Calculated properties

Crystal; Symmetry; Case; Functional; Electron affinity [eV]
ordered LiMg₀.₅Zn₀.₅N; #160; (112̄0) slab, 6.9 Å thin film; GGA-PBEsol; 2.46
Mg₃N₂; #167; (112̄0) slab, 8.1 Å thin film; BEEF-vdW; 2.79
ordered YSc₁.₅Ga₀.₅N₃; #12; (100) slab, 6.9 Å thin film; vdW-DF2; 2.59
KRhSe₂; #164; (101̄0) slab, 16.5 Å thin film; GGA-PBEsol; 3.21